DFT results

parallel bilayer of PtS2 on HfS2 in AbC CaB stacking, stacking listed bottom to top, anions in uppercase, layers strained to a common in-plane lattice constant by r2SCAN+rVV10 (remark: not checked against measurements) → relative energy with respect to AbC AbC stacking 85.69 meV per unit cell, vdW gap d_vdW (atomic plane to atomic plane) 3.640 Å, potential step (top vacuum minus bottom vacuum) 67.0 mV
Pca21-phase Hf0.5Zr0.5O2 doped with 6.25% La and 3.12% Ti (cation-site basis) and containing 1.56% compensating O vacancies (O-site basis), zero external stress, one Zr15Hf14La2TiO63 SQS supercell, one domain, index 1 for the long axis and 3 for the polar axis, pointing along P relative to fluorite by DFT-PBEsol (remark: not checked against measurements) → elastic stiffness constant C11 325 GPa, elastic stiffness constant C22 355 GPa, elastic stiffness constant C33 348 GPa, elastic stiffness constant C23 120 GPa, elastic stiffness constant C13 106 GPa, elastic stiffness constant C12 130 GPa
hydroxylated m-ZrO2(-111), bridging OH coverage 4.5 nm⁻², MoO2Cl2 adsorbed on a full inhibitor layer of ethanol (bound by EtOH + OH* → C2H5O* + H2O; 4.5 per nm²), in-plane cell area 1.33 nm², pressure of the gas 10 Pa by transition-state theory on optB88-vdW//r2SCAN+rVV10 (remark: not checked against measurements; with estimated vibrations) → lg θeq for molecular adsorption at 400 °C, with no reactions considered -2.5
indium zinc oxide (amorphous, 1 In per 3 Zn), O atom (bonded to 1 In and 3 Zn; 3.40 Å from the defect) at an O vacancy holding one H (charge +1; as H on metal; the missing O was bonded to 3 In and 1 Zn; nearest metals Zn at 2.0 Å, In at 2.1 Å, In at 2.2 Å, In at 2.7 Å and Zn at 2.8 Å) by DFT-r2SCAN (remark: not checked against measurements; a learned potential made the glass; without the cell's charged background, about 0.2 eV higher per unit of positive charge; with the core hole its sign may differ) → O 1s binding energy shift without final-state effects, relative to the O average in the defect-free film 0.13 eV, ΔEB(O 1s, initial state) with respect to the same site in the defect-free cell 0.15 eV
low-density amorphous InGaZnO4 (5.24 g/cm³), In atom (bonded to 5 O; 3.45 Å from the defect) at an O vacancy holding two H (charge +2; as one H on metal and a hydroxyl; the missing O was bonded to 2 In and 1 Ga; nearest metals Ga at 1.8 Å, In at 2.3 Å, In at 2.4 Å, Ga at 3.2 Å and In at 3.4 Å) by LAK on r2SCAN geometries (remark: such values missed their lab check, which had only other elements; a learned potential made the glass) → nuclear quadrupole interaction constant C_Q(¹¹⁵In) 183 MHz
β-Si3N4 (0001) surface with NH2 and NH densities of 6.0 and 6.0 nm⁻², respectively, reaction N-H* + AlCl3 → N-AlCl2* + HCl (first ligand exchange), surface cell area 1.50 nm² by r2SCAN+rVV10 (remark: not checked against measurements) → adsorption energy before reaction (negative if bound) -2.40 eV, energy of the separated products relative to the separated reactants -0.62 eV, energy change from the separated reactants to the separated products, at the energetically preferred site found -0.92 eV, reaction energy ΔE, separated reactants → adsorbed products (before desorption) -1.05 eV, desorption energy of the gas-phase product 0.43 eV
gas-phase reaction AlCl2(NiPr2)⁻ → AlCl2⁻ + NiPr2 by ωB97M-V//ωB97X-D3(BJ) (remark: not checked against measurements) → D(0 K) 2.16 eV
polar orthorhombic (Pca21) ZrO2 with Te on 12.5% of the cation sites, stress-free, one quasi-random Zr28Te4O64 cell by DFT-PBEsol (remark: not checked against measurements) → BH 193 GPa, Hill shear modulus, GH 95 GPa
zinc blende ZnS (space group F-43m), complex of an oxygen substitutional on sulfur and a vacancy on the sulfur sublattice, in the energetically most favorable arrangement on its migration route by DFT-PBEsol (remark: not checked against measurements) → relaxation volume ΔV_rel of the +2 charge state, Fermi energy at the valence band edge 3.1 Å³, relaxation volume of the defect with charge +2, electron chemical potential at the CBM 20.6 Å³
hexagonal CaHg2 intermetallic (space group P6/mmm), geometry optimized at the r²SCAN level by r2SCAN + spin-orbit coupling + Boltzmann transport with a constant mean free path (remark: the same calculation in r2SCAN missed its lab check) → weak-field ordinary Hall coefficient at 295 K with the magnetic field along the a axis 0.687 ×10⁻¹⁰ m³/C, normal Hall coefficient at 295 K in a weak magnetic field parallel to c (negative for n-type conduction) 9.13 ×10⁻¹⁰ m³/C, direction-averaged initial slope dρ_H/dB of the ordinary Hall resistivity at 295 K (negative if electron-like) 3.50 ×10⁻¹⁰ m³/C
N_Se in the top Se plane paired with the nearest-site N_Se in the bottom plane of free-standing ML 2H-WSe2 by DFT-HSE06 (remark: such values missed their lab check) → acceptor ionization energy (0/−1) 1.34 eV, charge-state transition level (0/−1) under the CBM 0.73 eV, vacuum-referenced (0/-1) charge transition level -4.13 eV, charge-state transition level (−1/−2) referenced to the VBM 1.71 eV, charge-state transition level (−1/−2) under the CBM 0.37 eV, vacuum-referenced (-1/-2) charge transition level -3.77 eV
amorphous In-Ga-Zn-O (In:Ga:Zn = 3:1:2), O atom (bonded to 2 In and 1 Ga at 1.85 to 2.07 Å), undefected host, quenched structure no. 1 by DFT-r2SCAN (remark: such values missed their lab check; a learned potential made the glass) → ¹⁷O quadrupole coupling C_Q (eQV_zz/h) 3.11 MHz, η (EFG) 0.54
zinc oxide (ZnO), silicon substitutional on zinc, lowest formation energy configuration for each q by DFT-r2SCAN (remark: not checked against measurements) → lowest eigenvalue of the elastic dipole tensor in charge state +2, with the Fermi level at the VBM (positive for lattice expansion) 0.7 eV, second-largest principal value of the elastic dipole tensor Pij at q = +2 with the Fermi level at the valence band edge (positive sign for expansion) 2.5 eV, P_max(q = +2, EF = E_VBM), largest eigenvalue of the elastic dipole tensor (positive = expansion) 2.5 eV
gaseous TiF4(C2H4), name: (ethylene)tetrafluorotitanium by ωB97M-V//ωB97X-D3(BJ) (remark: not checked against measurements) → ionization energy without geometry relaxation 11.20 eV, adiabatic IE to a weakly bound cationic complex of fragments 10.05 eV, vertical electron affinity 0.67 eV, EA (adiabatic, anion made up of loosely associated fragments) 1.77 eV, vertical electron detachment energy of the weakly bound anionic fragment complex 2.89 eV
capture of a free electron by vapor-phase InH(OH2) with dissociation to InH⁻ + H2O by CCSD(T)//ωB97X-D3(BJ) (remark: not checked against measurements) → minimum energy thermochemically required for the reaction at 0 K -0.05 eV
*CH3CHCH → *CH3CCH + *H over Rh(111) by optB88-vdW//rev-vdW-DF2 (remark: not checked against measurements) → reaction energy for separately adsorbed reactants and products -0.41 eV